DFT results

r2SCAN gives BaZrN₂ (I4̄2d) a cell volume per atom of 19.4 Å3/atom.

r2SCAN+U gives CuMnRh2O5 (P-6m2) a net moment per magnetic atom from an unconstrained noncollinear calculation of 0.00 μ_B.

r2SCAN gives Ca2La2NiTi2N6 (I4/mmm) a cell volume per atom of 14.8 Å3/atom.

In experiments on B2S3 (phase not stated), the formation enthalpy is -57 kcal/mol (298 K). r2SCAN predicts that B₂S₃ (C2) has a formation energy per atom of -0.47 eV/atom.

r2SCAN gives MoAl₂ (Immm) a formation energy per atom of -0.18 eV/atom.

r2SCAN gives Al₅N₄ (P3̄m1) a formation energy per atom of -1.12 eV/atom.

PBEsol predicts that Ti₅VCrBi (Pmm2) has a compression modulus of 123 GPa.

r2SCAN+rVV10 predicts that CuMoTe₂S₆ (P1) has a D_calc of 4.13 g cm⁻³, an energy above the convex hull of competing phases of 49 meV atom⁻¹, an E_coh of 3.67 eV/atom and a Fermi-level density of states of 0.15 per eV per atom.

r2SCAN predicts that the (103) LaFe₂Ge₂ surface (I4/mmm) has a surface energy of 1.07 J m⁻².

r2SCAN predicts that NaCaFe₂Te₄ (P2/m) has a shear modulus of 22 GPa and a Young's modulus E of 57 GPa.

r2SCAN+rVV10 predicts that CuNiCoSnS₄ (Pc) has a net magnetic moment μ of 0.00 μB/atom.

r2SCAN+rVV10 predicts that Zn₂S₃ (P2₁) has a cell volume per atom of 20.6 Å3/atom.

r2SCAN gives BaCrMoTe₄ (Pnma) a D_calc of 6.40 g cm⁻³ and an E_coh of 3.65 eV/atom.

r2SCAN predicts that AgNiF4 (I41md) has a largest atomic magnetic moment of 1.67 μ_B, a saturation magnetisation μ_0M_s of 0.00 T and an energy of the lowest non-ferromagnetic order relative to the ferromagnetic state of -54 meV per magnetic atom.

r2SCAN with spin-orbit coupling, self-consistent gives CrGeI₄ (P2/m) (remark: hardly tested for such a crystal) a self-consistent r2SCAN magnetocrystalline anisotropy constant K of 0.19 MJ/m³ and a MCA energy per magnetic atom calculated self-consistently with r²SCAN of 0.242 meV.

PBEsol gives Ni₄Cu (R3̄m) (remark: the magnetic order is undecided) a net magnetic moment μ of 0.44 μB/atom.

r2SCAN+rVV10 gives B₁₃O₆S₉ (P3) a formation energy per atom of -1.20 eV/atom.

r2SCAN+rVV10 predicts that Y₂Pt₂Te₅ (C2/m) has a formation energy per atom of -1.03 eV/atom.

r2SCAN gives Y₂Fe₁₄Co₃ (R3̄m) a largest atomic magnetic moment of 2.96 μ_B, a saturation magnetisation μ_0M_s of 1.87 T, an abs((N_↑ − N_↓)/(N_↑ + N_↓)) at E_F of 39 % and an energy of the lowest non-ferromagnetic order relative to the ferromagnetic state of 137 meV per magnetic atom.

r2SCAN predicts that TiTa₂AgZnSn₂Ge (P4) has a largest atomic magnetic moment of 0.91 μ_B, a saturation magnetisation μ_0M_s of 0.02 T, an abs((N_↑ − N_↓)/(N_↑ + N_↓)) at E_F of 7 % and an energy of the lowest non-ferromagnetic order relative to the ferromagnetic state of -5 meV per magnetic atom.

PBEsol predicts that MgHfZn₂ (I4/mmm) has a net magnetic moment μ of 0.00 μB/atom.

r2SCAN+U gives Co₃(AsO₄)₂ (Amm2) a largest atomic magnetic moment of 2.59 μ_B, a saturation magnetisation μ_0M_s of 0.00 T and an energy of the lowest non-ferromagnetic order relative to the ferromagnetic state of -8.8 meV per magnetic atom.

r2SCAN gives Si₂BAs (I4̄2d) a cell volume per atom of 16.2 Å3/atom.

r2SCAN+rVV10 predicts that BiPd2ZrS6 (Pm) has a cell volume per atom of 21.5 Å3/atom.

r2SCAN gives LaYGa₂O₆ (Fddd) a cell volume per atom of 13.0 Å3/atom.

a photovoltaic cell's simulation (drift-diffusion, with HSE06's gap and AMSET on r2SCAN's bands) predicts that Pb₁₁Mg₁₈O₄₀ (C2/m) (light: lamp, lifetime: 1, gap: HSE06, bands: semilocal) has a light-to-electricity conversion efficiency under the lamp of 15.0 %, an open-circuit photovoltage under lamp light of 0.88 V, an I_sc per watt of incident lamp light of 237 mA/W and a FF (lamp illumination) of 72 %.

r2SCAN gives Mg3TiO5 (P63/mmc) a net magnetic moment μ of 0.00 μB/atom.

r2SCAN+rVV10 predicts that AgSbTe (P3m1) has a D_calc of 6.83 g cm⁻³, an energy above the convex hull of competing phases of 49 meV atom⁻¹, an E_coh of 2.85 eV/atom and a Fermi-level density of states of 0.07 per eV per atom.

r2SCAN predicts that the (101̄0) Nb₃VN₄ surface (P6₃/mmc) has a surface energy of 2.36 J m⁻².

r2SCAN predicts that the (311) cubic BAs surface (remark: may be polar) has a surface energy of 1.94 J m⁻².

PET-MAD, harmonic, on a structure that the potential relaxed and DFT didn't predicts that VZnC (P4/nmm) has a MLIP-predicted lowest ω_opt(Γ) (< 0 if imaginary) of -4 cm-1, an ω_max(Γ) (MLIP, no LO-TO splitting) of 648 cm-1, a lowest vibrational wavenumber among modes that double the unit cell (machine-learned force field, negative when imaginary) of -34 cm-1, a wavenumber of the largest imaginary mode from a machine-learned force field (written as negative, 0 if absent) of -35 cm-1 and a highest phonon frequency from a machine-learned interatomic potential of 756 cm-1.

r2SCAN+DMFT at 600 K, paramagnetic predicts that VSiO3 (C2/c) has a largest instantaneous local magnetic moment along one axis from DMFT of 3.01 μ_B, a largest screened local moment along one axis from paramagnetic DMFT of 2.95 μ_B and a DMFT band gap in the paramagnetic phase of 3.3 eV.